{"compound": "wolfram", "space_group": "No. 229", "system": "F randomly substituted for W, 6.0 per 100 lattice sites", "method": "DFT (PBEsol)", "remark": "many defects may have changed form on relaxing", "typical F–F NN distance [Å]": 2.49, "typical nearest-neighbor distance from F to W [Å]": 2.17, "typical W–W NN distance [Å]": 2.68}